Calculations on an O atom (neighbours Ga at 1.79 Å (which has 3 O), In at 2.14 Å (5 O), In at 2.25 Å (6 O); 1.99 Å from the defect) at an O vacancy (charge +2; the missing O was bonded to 1 In and 2 Ga; nearest metals Ga at 2.2 Å, In at 2.5 Å, Ga at 2.7 Å, Ga at 3.2 Å and In at 3.7 Å) in amorphous InGaZnO₄ generated with a cooling rate of 3 K/ps (spectral broadening 1 eV, measured ZnO peak used as the energy calibration standard) with r²SCAN with a full core hole (remark: not checked against measurements; a learned potential made the glass; includes a lasting rearrangement of the glass) yield an absolute height of the 1st of 3 peaks in the oxygen K-edge absorption spectrum of 1.15 Mb, an O K-edge XAS peak cross-section (peak 2 of 3) of 0.97 Mb and an O K-edge XAS peak height (absolute cross section, 3rd of 3 peaks) of 0.40 Mb.